| formula | case | method | remark | result |
|---|---|---|---|---|
| Ti at the coincidence interface of Ir(111) with two sheets of graphene | one solute atom per 0.83 nm², matched at 13:16 surface cells, rotated by 13.9°, graphene strained by -0.5% and -0.5% | RPBE+D4 | the same calculation in r2SCAN missed its lab check; an idealized interface, with no sites tried inside the graphene | Rice-Wang change in work of separation per solute atom, solute on the Ir fracture surface (negative if embrittling) 0.03 eV |
| TS1 for aqueous NH3-assisted Si–N hydrolysis of the SiCN model cluster Si(CH3)3-NHSiH3 | 3 further explicit waters, etchant at 1 mol/L, associative path; at this point: Si-O forms | ωB97M-V/SMD//B3LYP-D4 | - | Si(central)–N(leaving) Wiberg index 0.60; IAO atomic charge at the Si centre 1.45 e; q_IAO(leaving N) -1.15 e; Wiberg bond index (WBI) for the incipient Si–O bond 0.22 |
| hydroxyl-terminated α-Al2O3(0001) at a bridging OH coverage of 15.3 nm⁻² | C atom (in a molecule with no bond to the surface; bonded to 3 H and Si; one of 3 alike) of intact adsorbed SiMe3(OMe), coverage 0.73 per nm² | r²SCAN ΔSCF on r²SCAN+rVV10 geometries | its lab check passed, but had no case like this | C 1s binding energy (referenced to the vacuum level of the adsorbate-free surface, calibrated to one measured line) 289.01 eV |
| a-InGaZnO (In:Ga:Zn = 5:1:3) | O atom (bonded to 2 In and 1 Zn; to 2 In and 2 Zn without the defect; 2.89 Å from the defect) at an O vacancy holding two H (charge 0; as two H on metals; the missing O was bonded to 2 In and 2 Zn; nearest metals In at 2.1 Å, Zn at 2.3 Å, In at 2.4 Å, Zn at 2.6 Å and Zn at 3.7 Å) | HSE06 on r²SCAN geometries | such values missed their lab check; a learned potential made the glass | nuclear quadrupole coupling constant C_Q of ¹⁷O 5.01 MHz |
| O-vacancy defect near the Hf0.5Zr0.5O2(100) (orthorhombic)/Al2O3 (amorphous) interface | 5.9 Å into the orthorhombic Hf0.5Zr0.5O2 from interface 1, at a site bonded to 1 Hf + 2 Zr | HSE | one site in one model; this method missed its lab check | A_iso(91Zr) of the atom with the highest spin population, q = +1 -113.3 MHz |
| a-InGaZnO (In:Ga:Zn = 1:1:4) | O atom (bonded to 4 Zn at 1.92 to 1.99 Å), defect-free, quenched sample 6 | LAK on r²SCAN geometries | such values missed their lab check; a learned potential made the glass | nuclear quadrupole coupling constant C_Q of ¹⁷O 1.62 MHz |
| structurally amorphous Mo60N15O25 | melt-quenched, atoms at rest | r²SCAN + Kubo-Greenwood on PBEsol geometries | this method missed its lab check on glasses; a learned potential made the glass | electrical resistivity in the T → 0 limit 248 μΩ·cm |
| interfacial Mn replacing Sc in the CSL-matched Al3Sc/3C-SiC (111)/(111) interface with Si-terminated 3C-SiC | one solute atom per 1.16 nm², matched at 4:13 surface cells, rotated by 13.9°, SiC strained by 4.1% and 4.1% | GGA-PBEsol | the same calculation in r2SCAN missed its lab check; an idealized interface, with no sites tried inside the SiC; the conductor would break within itself first | change in ideal work of separation per segregant atom, Rice-Wang thermodynamic model, segregant on the Al3Sc fracture surface (negative if embrittling) 0.99 eV |